Calculated properties

ZrO2 (polar orthorhombic, No. 29) doped with Ge and Ti on 6.25% and 6.25% of the cation sites respectively, fully relaxed (zero stress), one Zr28Ge2Ti2O64 SQS realization, single ferroelectric domain, Voigt axes 1 ∥ long lattice vector and 3 ∥ P counted from fluorite; r²SCAN (remark: not checked against measurements; the polar phase is strongly distorted); piezoelectric coefficient e33: -2.00 C m⁻²; piezoelectric coefficient e31: -2.09 C m⁻²; piezoelectric coefficient e32: -1.52 C m⁻²; piezoelectric coefficient e15: -0.34 C m⁻²; piezoelectric coefficient e24: 1.01 C m⁻²